Calculated properties

According to PET-OMAD-S (machine-learned potential), K2HBr [P4/mmm] (remark: doubtful: the cell and its end members may not have kept one structure) has a mixing energy relative to KBr and KH in the Fm-3m structure of 55.38 meV atom⁻¹.